Simulation summary

RbLiMoO4 (P31c); r2SCAN meta-GGA (remark: doubtful); effective mass of electrons: 4.35 m₀
SnPb4Se5 (R-3m), +2.4% uniaxial deformation along [1-100]; HSE06 hybrid DFT; calculated direct gap Eg,dir: 0.587 eV
Ga2Al4N5P (P3m1); DFT-LDA; volume per atom: 12 Å^3/atom
HfTe2 (P6_3mc), (0001)-plane biaxial strain: +0.8%; r2SCAN+D3(BJ); lattice constant a: 4.001 Å; unit-cell parameter c: 13.67 Å; ρ_calc: 7.597 g/cm^3; nearest-neighbor distance averaged over all atoms: 2.884 Å; minimum first-shell distance around Hf: 2.882 Å; longest center-to-vertex distance in the Hf coordination polyhedron: 2.887 Å
BaSrTi2Sn4O12 (I4mm), -1% biaxial strain in the (001) plane; M06-2X; calculated E_gap: 5.3 eV
CoNiCu5 (Cm); HSE06 hybrid DFT (remark: doubtful: it includes the strain energy of another functional's geometry); heat of formation: 0.1 eV/atom
PtNi4 (I4/m), +2.4% biaxial strain in the (001) plane, other dimensions held; DFT (PBEsol); strain-induced change in total energy: 19.37 meV/atom; average in-plane normal stress (+ tensile, − compressive): 10.74 GPa
Pt3Ni4 (C2/m); DFT-LDA (remark: doubtful: it includes the strain energy of another functional's geometry); heat of formation: 0.0 eV/atom